Simulation summary

a free-standing (101) film of 3 cation layers cut from tetragonal (P42/nmc) Hf0.5Zr0.5O2, indexed on a 3.6 × 3.6 × 5.2 Å cell, Hf and Zr in alternate planes, with 4 H2O taken up on each face per 45 Å² cell
functional: r2SCAN+rVV10
remark: not checked against measurements; it may have no barrier to the lower form; only metastable
energy above the lowest structure found for this film: 30 meV per cation